Within DFT-HSE06, V_As near the Al₂O₃/As-terminated In₀.₅Ga₀.₅As(001) interface (9.7 Å into the In0.5Ga0.5As from interface 1, the upper As-terminated (001) face of In0.5Ga0.5As against Al2O3, at a site bonded to 2 Ga + 2 In) (remark: one site in one model; this method missed its lab check) is found to have an isotropic Ga-69 hyperfine coupling of the atom with the most spin (charge state 0) of 1851.1 MHz.
Within DFT-HSE06, interstitial H near the interface of Si3N4 on GaN(1-100) (0.0 Å into the GaN from interface 2, bonded to 1 N at charge +1, bonded to 1 Si at charge -1) (remark: one site in one model; the defect moves or rebonds away from this site; the H stays a proton, with its electrons on the stack's own atoms; this method missed its lab check) is found to have an isotropic Ga-69 hyperfine coupling of the atom with the most spin (charge state 0) of 3166.6 MHz.